{"compound": "SnPbS2", "space_group": "Amm2", "system": "+2% biaxial (001) strain at constant perpendicular cell length", "method": "rVV10", "hole mass (harmonic mean over directions) [m_e]": 0.246, "energy relative to the unstrained cell [meV/atom]": 7.690, "mean in-plane stress, positive in tension [GPa]": 2.339}
{"compound": "Ga2In4Sb3As3", "space_group": "P-4m2", "method": "DFT-PBEsol", "elastic constant C44 [GPa]": 31.55, "Poisson's ratio (Hill average)": 0.294, "Vickers hardness (empirical estimate) [GPa]": 3.690, "longitudinal speed of sound in a polycrystal [km/s]": 3.868, "transverse speed of sound in a polycrystal [km/s]": 2.090, "elastic Debye temperature [K]": 225.0}
{"compound": "Fr3HBr2", "space_group": "P-3m1", "method": "r2SCAN+SOC", "volume [Å³ per atom]": 46.0}
{"compound": "ZrP12", "space_group": "Fm-3m", "method": "DFT-PBEsol", "density of states within about 0.4 eV of the Fermi level [states/eV per atom]": 0.855}
{"compound": "C24H15F6O8SbS8", "space_group": "P-1", "method": "HSE06+D3", "density [g/cm³]": 2.063, "mean distance to the nearest neighbour [Å]": 1.344, "lattice constant a [Å]": 7.200, "lattice constant b [Å]": 10.66, "lattice constant c [Å]": 10.89, "mean distance from the Sb site to its 6 nearest neighbours [Å]": 1.897}
{"compound": "PbNiRb2O4", "space_group": "P2/m", "method": "DFT-r2SCAN", "remark": "doubtful", "hole mass (harmonic mean over directions) [m_e]": 1.455}
{"compound": "YGaCl6", "space_group": "R-3", "system": "on the lattice of BiGaCl6", "method": "DD-r2SCANH", "calculated band gap [eV]": 5.56}
{"compound": "TiCu2Al", "space_group": "Fm-3m", "method": "DFT-HSE06", "calculated band gap [eV]": 0.00}
{"compound": "Sr2TiMoO6", "space_group": "Fm-3m", "method": "DFT-r2SCAN", "density of states within about 0.2 eV of the Fermi level [states/eV per atom]": 0.332, "shear modulus (Hill average) [GPa]": 105.8, "Young's modulus (Hill average) [GPa]": 268.4, "elastic constant C11 [GPa]": 362.1, "elastic constant C12 [GPa]": 108.8, "elastic constant C44 [GPa]": 93.81}
{"compound": "MgSc2SiO6", "space_group": "R-3", "method": "MN12-SX", "remark": "doubtful", "hole mass (harmonic mean over directions) [m_e]": 1.104}
{"compound": "GeSi13", "space_group": "Cm", "system": "ε_[010] = +0.8%, uniaxial", "method": "Tersoff (force field)", "volume [Å³ per atom]": 20.3}
{"compound": "Bi2Ca3", "space_group": "R-3c", "system": "cell parameters taken from Sr3Bi2", "method": "DFT-PBEsol", "electron effective mass [electron masses]": 0.09}
{"compound": "GaAl2Fe3", "space_group": "P-3m1", "method": "DFT-PBEsol", "formation energy [eV per atom]": -0.30}
{"compound": "Al4GaBSb6", "space_group": "P3m1", "method": "PET-OMAD-S (machine-learned potential)", "lowest optical phonon at the zone centre (negative if imaginary) [cm⁻¹]": 30.82}
{"compound": "Ni3Ru3IrMo", "space_group": "P-4m2", "method": "DFT (LDA)", "formation energy [eV per atom]": 0.04}
{"compound": "cubic TiPbO3", "method": "r2SCAN+rVV10", "hole mass (harmonic mean over directions) [m_e]": 0.443}